Computed values

1. orthorhombic ordered Sn0.5Ge0.5Se (Pmn21, #31): HSE06@PBE calculated band gap 0.84 eV